Simulation summary

Task: estimate the RPBE on rescaled r2SCAN geometries result for a suspended (0001)-oriented film, 2.32 nm in thickness, of vanadium disilicide (P6222) (11-layer slab).
Answer: maximum atomic magnetic moment 1.18 Bohr magnetons, min. on-site moment μ_min (negative if antiparallel to μ_max) -0.01 Bohr magnetons and sum of local magnetic moments per 33-atom cell 2.92 Bohr magnetons